First-principles data

Formula  Symmetry  System  Functional  Electron work function [eV]
BGe2Ru3Sc3  P-62m, #189  (11-20)-oriented surface, top layer 2 Ru, then Ge2B  r²SCAN  4.57
Magnéli phase O13V7  -  (0 0 1)-oriented surface, top layer a half layer of O, then O and 2 V  r²SCAN  4.60